Simulation summary

LDA gives Bi2SiN2O2 (space group P-3m1, #164) (lattice fixed to that of Bi2CN2O2) (remark: doubtful: the gap is so narrow that the bands may be inverted) an electron band mass of 0.55 m0.
optPBE-vdW predicts that Ta4TiAl3 (space group Fmmm) has a calculated band gap of 0.00 eV.
TM predicts that Nb3MoSi2 (space group Fmm2, #42) has a density of states within about 0.2 eV of the Fermi energy of 0.852 states/eV per atom.
r²SCAN+D3(BJ)-ATM gives Ti3Ru3IrPt2Sn3 (space group Imm2) (+0.75% uniaxial strain along [100]) (remark: doubtful: the average over energy may be far from the value at the Fermi level itself, and can even change the other way) a density of states within about 0.4 eV of the Fermi energy of 0.322 states/eV per atom.